Computed values

1. AgCu (space group P4/mmm): PBEsol minimum optical phonon frequency ω_min at the Γ point (imaginary modes negative) 45.96 1/cm